DFT results

tetragonal Ti4O5(101) on top of cubic CaF2(111) | r2SCAN+rVV10 | shortest distance across: 2.05 Å | interface dipole: 1.59 eV